Computed values

r2SCAN+rVV10 predicts that PbICl (P6̄2m) has a ρ_calc of 6.91 g/cc and a cohesion energy of 3.03 eV per atom.
r2SCAN predicts that AuCrSe2 (P63/mmc) has a ρ_calc of 7.51 g/cc, an E_compound − E_competing phases of -7 meV atom⁻¹ and a cohesion energy of 3.55 eV per atom.
vdW-DF3-opt2 gives hexagonal Ge₂Sb₂Te₅ a ρ_calc of 6.31 g/cc and an E_compound − E_competing phases of 5 meV atom⁻¹. As measured, Ge2Sb2Te5 (P-3m1) has a density of 6.35 g/cm³ (trigonal, single crystal, X-ray density).
r2SCAN predicts that cubic CsClO4 (F-43m) has a ρ_calc of 3.14 g/cc, an E_compound − E_competing phases of 32 meV atom⁻¹ and a cohesion energy of 2.96 eV per atom. When CsClO4 (Pnma) is measured, the density is 3.327 g/cm³ (298 K).
r2SCAN predicts that ordered CsGa₀.₅Al₀.₅H₂ (Pmc2₁) has a ρ_calc of 3.29 g/cc, an E_compound − E_competing phases of 15 meV atom⁻¹ and a cohesion energy of 2.44 eV per atom.
r2SCAN+U predicts that Ar₂FeScF₆ (Fm3̄m) has a ρ_calc of 3.66 g/cc and an E_compound − E_competing phases of 143 meV atom⁻¹.
r2SCAN predicts that iron chromium sulfide (FeCrS₃) (R3c) has a ρ_calc of 3.99 g/cc, an E_compound − E_competing phases of 78 meV atom⁻¹ and a cohesion energy of 4.13 eV per atom.
PBE gives Cs2HgO2 (I4/mmm) a ρ_calc of 5.51 g/cc, an E_compound − E_competing phases of -237 meV atom⁻¹ and a cohesion energy of 2.61 eV per atom.